Simulation summary

formula	symmetry	system	theory	remark	result
W2STe3	P-3m1	-	r2SCAN+rVV10	-	formation enthalpy -0.2 eV atom⁻¹
VRbBr3	-	(10-10)-cut slab, thickness ~13 Å, Na replacing the outermost Rb atoms	HSE06	-	conduction band minimum below the vacuum level 2.1 eV
zinc-blende GaP	F-43m	Pd substituting for Ga, 1 in 27	PBEsol	doubtful	total spin moment per cell 0.233 μB; largest local magnetic moment (spin contribution) 0.046 μB
AlNiRuMn	F-43m	-	HSE06	doubtful: it includes the strain energy of another functional's geometry	formation enthalpy -0.5 eV atom⁻¹
MnCo2Ga3	P4/mmm	(110) surface, 7.8 Å film	HSE06	-	magnetic moment per atom 1.1 μ_B/atom
Ir5In3	Cmmm	-	HISS	-	electronic DOS in a window of about ±0.4 eV centered on the Fermi energy 0.412 states/eV per atom
InPS2Se2 (100) surface	C2	5.9 Å thick film	r2SCAN	-	conduction band minimum below the vacuum level 4.5 eV
Al4PtRu3	Pmmm	Cd substitutional on Al (next to 6 Al and 8 Ru), site fraction 1/16	HSE06	-	energy of substitution 3.3 eV
In3Au	-	(100)-cut slab, thickness ~10 Å, Ag replacing the outermost In atoms	HSE06	doubtful: the cells may differ in a second way, such as a distortion that only some of them made, so their differences needn't come from the stated change	WF 4.4 eV
La2C2O	C2/c	-	PBEsol	-	Debye temperature from elastic constants 280.0 K
Hf2MgO5 (001) surface	Cmcm	10.4 Å thick film	LDA	-	theoretical smallest valence-to-conduction band gap at the same k-point 3.799 eV
LaRu2In2B	P4/mmm	P substituting for B, 1 in 4	PBEsol	-	electronic DOS in a window of about ±0.4 eV centered on the Fermi energy 0.483 states/eV per atom